First-principles data

a free-standing (110) film of 6 cation layers cut from tetragonal (P42/nmc) HfO2, indexed on a 3.6 × 3.6 × 5.2 Å cell, with 1 × (O replaced by NH) on each face per 26 Å² cell | r2SCAN+rVV10 (remark: not checked against measurements; the film left that phase as it relaxed, and what it became depends on the search; sensitive to the arrangement of H; the k-mesh can miss a band edge) | mean IE of the two faces: 5.75 eV | mean of the top- and bottom-surface EAs: 2.35 eV | calculated energy gap (counting any surface states): 3.40 eV
free-standing (011) slab of monoclinic (P21/c) ZrO2 with 8 cation layers, clean slab | r2SCAN+rVV10 (remark: the same calculation in HSE06 missed its lab check; the k-mesh can miss a band edge) | ionisation potential from the bulk valence band maximum averaged over the two faces: 6.29 eV